DFT results

crystal; system; functional; remark; result
the gas-phase ion-pair formation e⁻ + Ta(SH)3 → Ta(SH)2⁺ (rearranged) + SH⁻ + e⁻; -; ωB97M-V//ωB97X-D3(BJ); "not checked against measurements; a ground state's spin is unsure; the neutral has a lower form"; 0 K thermochemical limit for the reaction 7.96 eV
an isolated pair of neutral P and K atoms; lowest electronic state found, relative to the separate atoms; scalar-relativistic r²SCAN; not checked against measurements; "potential energy of interaction with the atoms 0.15 Å apart 10121.3 eV; potential energy of interaction with the atoms 0.2 Å apart 5811.7 eV; potential energy of interaction with the atoms 0.25 Å apart 3673.8 eV; potential energy of interaction with the atoms 0.3 Å apart 2524.1 eV; potential energy of interaction with the atoms 0.35 Å apart 1796.0 eV; potential energy of interaction with the atoms 0.4 Å apart 1271.8 eV"